formula	space group	theory	result
Cu3S2Te2	C2/m, No. 12	r2SCAN meta-GGA	Cu 3d orbital occupancy per atom 9.6; occupied Cu 3d band center relative to the Fermi level -2.54 eV; Te 5s orbital occupancy per atom 1.9; occupied Te 5s band center relative to the Fermi level -11.65 eV; Te 5p orbital occupancy per atom 4.1; occupied Te 5p band center relative to the Fermi level -3.47 eV
rhenium selenide sulfide (ReSeS)	P-1, No. 2	r2SCAN+rVV10	Re 5d orbital occupancy per atom 5.5; mean energy of the filled rhenium 5d states measured from the valence band edge -3.19 eV; Se 4p orbital occupancy per atom 4.3; mean energy of the filled selenium 4p states measured from the valence band edge -3.13 eV; S 3p orbital occupancy per atom 4.2; mean energy of the filled sulfur 3p states measured from the valence band edge -4.21 eV
C2Sc4Se	Cmcm, No. 63	r2SCAN meta-GGA	Sc 3d orbital occupancy per atom 1.8; occupied Sc 3d band center relative to the Fermi level -2.58 eV; C 2p orbital occupancy per atom 3.5; occupied C 2p band center relative to the Fermi level -2.35 eV; Se 4p orbital occupancy per atom 4.7; occupied Se 4p band center relative to the Fermi level -5.06 eV
La3Se8Y5	R-3m, No. 166	r2SCAN+rVV10	La 5d orbital occupancy per atom 2.2; La 4f orbital occupancy per atom 0.2; occupied La 4f band center relative to the Fermi level -2.25 eV; Y 4d orbital occupancy per atom 2.1; Se 4p orbital occupancy per atom 4.5; occupied Se 4p band center relative to the Fermi level -4.97 eV
Ca3LaTe4	I4/mmm	r2SCAN+rVV10	La 5d orbital occupancy per atom 2.3; La 4f orbital occupancy per atom 0.2; occupied La 4f band center relative to the Fermi level -2.92 eV; Te 5s orbital occupancy per atom 1.8; occupied Te 5s band center relative to the Fermi level -12.26 eV; Te 5p orbital occupancy per atom 5.1
Ru3ScTi2	P4/mmm, No. 123	r2SCAN meta-GGA	Sc 3d orbital occupancy per atom 1.8; occupied Sc 3d band center relative to the Fermi level -2.00 eV; Ti 3d orbital occupancy per atom 2.7; occupied Ti 3d band center relative to the Fermi level -2.31 eV; Ru 4d orbital occupancy per atom 7.4; occupied Ru 4d band center relative to the Fermi level -2.35 eV
C3Ge3Ta2Y4	C2/c, No. 15	r2SCAN meta-GGA	Y 4d orbital occupancy per atom 2.0; Ta 5d orbital occupancy per atom 3.7; Ge 4s orbital occupancy per atom 1.4; occupied Ge 4s band center relative to the Fermi level -8.77 eV; Ge 4p orbital occupancy per atom 2.9; occupied Ge 4p band center relative to the Fermi level -2.99 eV
CoNiTe2	Ibam, No. 72	r2SCAN+rVV10	Te 5p orbital occupancy per atom 4.3; occupied Te 5p band center relative to the Fermi level -3.64 eV
Cl4Cu7Na2O14Se4	P-1, No. 2	r2SCAN+U	O 2p orbital occupancy per atom 5.0; mean energy of the filled oxygen 2p states measured from the valence band edge -3.17 eV
F6NaTlW	P-31c, No. 163	r2SCAN+U	F 2p orbital occupancy per atom 5.6; mean energy of the filled fluorine 2p states measured from the valence band edge -5.09 eV
InNiPr	P-62m, No. 189	r2SCAN meta-GGA	Pr 5d orbital occupancy per atom 2.3; occupied Pr 5d band center relative to the Fermi level -2.01 eV; Ni 3d orbital occupancy per atom 8.9; occupied Ni 3d band center relative to the Fermi level -1.57 eV; In 5s orbital occupancy per atom 1.2; occupied In 5s band center relative to the Fermi level -5.71 eV
Au2CaIn5	Immm, No. 71	r2SCAN meta-GGA	Au 5d orbital occupancy per atom 9.6; occupied Au 5d band center relative to the Fermi level -5.25 eV; In 5s orbital occupancy per atom 1.2; occupied In 5s band center relative to the Fermi level -5.68 eV; In 5p orbital occupancy per atom 2.2; occupied In 5p band center relative to the Fermi level -3.64 eV